{"formula": "near-interfacial oxygen vacancy in the Al₂SiO₅/GaN(0001) system", "case": "1.1 Å into the amorphous Al2SiO5 from interface 2, the N face, (000-1), of GaN against Al2SiO5, total charge 0, reaction: among the atoms of the O vacancy + H2, a step that breaks Al-Si and H-H and forms Al-H, Al-H, Al-H, O-Si and Si-H", "xc": "r²SCAN", "remark": "one path at one site in one model; a more direct path may be much lower; not checked against measurements", "energy of the transition state relative to the neutral site alone and H2 in the gas [eV]": 1.99}